{"formula": "MoSi2 (molybdenum disilicide)", "case": "[1-10] step on the (110) surface, C11b structure, unreconstructed, one layer high, from the vicinal (1 1 -1) surface with terraces 7.8 Å wide, third lowest-energy edge termination in PBEsol at midway chemical potentials, whose least coordinated atom is Mo with 5 neighbours, with 1 fewer Si atom per period than the crystal and its terraces would have", "xc": "r2SCAN+rVV10 on rescaled PBEsol geometries", "remark": "run without spin, though a magnetic state lies lower; such dipoles came out smaller than the few measured ones", "step dipole moment per repeat unit (positive when it reduces the work function) [D]": 0.514}
{"formula": "Ru (ruthenium metal)", "sg": "P63/mmc", "case": "[1-210]-oriented step edge, as found on vicinal surfaces inclined toward (10-10), on the (10-11) face, unreconstructed, terrace ending in a close pair of planes, one layer high, from the vicinal (30-32) surface with terraces 13.4 Å wide, lowest-energy edge termination in PBEsol, whose least coordinated atom is Ru with 8 neighbours", "xc": "r2SCAN+rVV10 on rescaled PBEsol geometries", "remark": "such dipoles came out smaller than the few measured ones", "step dipole moment per repeat unit (positive when it reduces the work function) [D]": 0.060}
{"formula": "RuAl (ruthenium aluminide)", "sg": "Pm-3m", "case": "step along [010] on the Al-terminated (100) surface, unreconstructed, one layer high, from the vicinal (201) surface with terraces 6.0 Å wide, second lowest-energy edge termination in PBEsol at midway chemical potentials, whose least coordinated atom is Al with 8 neighbours, with 0.5 fewer Al atoms per period than the crystal and its terraces would have", "xc": "LDA on rescaled PBEsol geometries", "remark": "such dipoles came out smaller than the few measured ones", "step dipole moment per repeat unit (positive when it reduces the work function) [D]": -0.612}
{"formula": "WSi2 (tungsten disilicide)", "case": "[1-10] step on the (110) surface, C11b structure, unreconstructed, one layer high, from the vicinal (1 1 -1) surface with terraces 7.8 Å wide, lowest-energy edge termination in PBEsol at midway chemical potentials, whose least coordinated atom is Si with 5 neighbours, with 1 more Si atom per period than the crystal and its terraces would have", "xc": "GGA-PBEsol", "remark": "such dipoles came out smaller than the few measured ones", "step dipole moment per repeat unit (positive when it reduces the work function) [D]": -0.043}
{"formula": "Mo (molybdenum)", "sg": "Im-3m", "case": "[-111] step on the (211) surface, unreconstructed, one layer high, from the vicinal (523) surface with terraces 11.1 Å wide", "xc": "RPBE on rescaled PBEsol geometries", "remark": "such dipoles came out smaller than the few measured ones", "step dipole moment per repeat unit (positive when it reduces the work function) [D]": -0.049}
{"formula": "Rh", "sg": "Fm-3m", "case": "B step (close-packed, with a triangular microfacet) on the (111) surface, unreconstructed, one layer high, from the vicinal (775) surface with terraces 14.6 Å wide", "xc": "RPBE on rescaled PBEsol geometries", "remark": "such dipoles came out smaller than the few measured ones", "step dipole moment per repeat unit (positive when it reduces the work function) [D]": 0.179}
{"formula": "CoSi2 (cobalt disilicide)", "case": "A-type step on the (111) surface, fluorite structure, unreconstructed, terrace ending in a whole Si-Co-Si layer, one layer high, from the vicinal (223) surface with terraces 15.2 Å wide, lowest-energy edge termination in PBEsol at midway chemical potentials, whose least coordinated atom is Si with 5 neighbours, with 1 more Si atom per period than the crystal and its terraces would have", "xc": "GGA-PBEsol", "remark": "such dipoles came out smaller than the few measured ones", "step dipole moment per repeat unit (positive when it reduces the work function) [D]": 0.252}
{"formula": "Al (aluminum)", "sg": "Fm-3m", "case": "[011] step on the (100) surface, unreconstructed, one layer high, from the vicinal (5 -1 1) surface with terraces 7.1 Å wide", "xc": "RPBE on rescaled PBEsol geometries", "remark": "such dipoles came out smaller than the few measured ones", "step dipole moment per repeat unit (positive when it reduces the work function) [D]": 0.035}
{"formula": "NiSi2 (nickel disilicide)", "case": "densely packed step exposing a triangular microfacet (step B) on the (111) facet, fluorite structure, unreconstructed, terrace ending in a whole Si-Ni-Si layer, one layer high, from the vicinal (110) surface with terraces 4.4 Å wide, second lowest-energy edge termination in PBEsol at midway chemical potentials, whose least coordinated atom is Ni with 4 neighbours, with 1 fewer Si atom per period than the crystal and its terraces would have", "xc": "GGA-PBEsol", "remark": "rough, as it depends on the slab's thickness; such dipoles came out smaller than the few measured ones", "step dipole moment per repeat unit (positive when it reduces the work function) [D]": -0.047}
{"formula": "Cu (copper)", "sg": "Fm-3m", "case": "[010] step on the (100) surface, unreconstructed, one layer high, from the vicinal (501) surface with terraces 8.9 Å wide", "xc": "GGA-PBEsol", "remark": "such dipoles came out smaller than the few measured ones", "step dipole moment per repeat unit (positive when it reduces the work function) [D]": 0.109}
{"formula": "NiAl (nickel monoaluminide)", "sg": "Pm-3m", "case": "step along [011] on the Al-terminated (100) surface, unreconstructed, one layer high, from the vicinal (5 -1 1) surface with terraces 10.1 Å wide, second lowest-energy edge termination in PBEsol at midway chemical potentials, whose least coordinated atom is Al with 6 neighbours, stoichiometric", "xc": "RPBE on rescaled PBEsol geometries", "remark": "such dipoles came out smaller than the few measured ones", "step dipole moment per repeat unit (positive when it reduces the work function) [D]": 0.012}
{"formula": "Ir (iridium)", "sg": "Fm-3m", "case": "densely packed step exposing a triangular microfacet (step B) on the (111) facet, unreconstructed, one layer high, from the vicinal (775) surface with terraces 14.9 Å wide", "xc": "LDA on rescaled PBEsol geometries", "remark": "such dipoles came out smaller than the few measured ones", "step dipole moment per repeat unit (positive when it reduces the work function) [D]": 0.207}
{"formula": "TiN", "sg": "Fm-3m", "case": "open step along [11-2] on the N-ended (111) surface, unreconstructed, one layer high, from the vicinal (153) surface with terraces 4.5 Å wide, lowest-energy edge termination in PBEsol at midway chemical potentials, whose least coordinated atom is N with 3 neighbours, with 1 fewer N atom per period than the crystal and its terraces would have", "xc": "r2SCAN+rVV10 on rescaled PBEsol geometries", "remark": "such dipoles came out smaller than the few measured ones", "step dipole moment per repeat unit (positive when it reduces the work function) [D]": 2.382}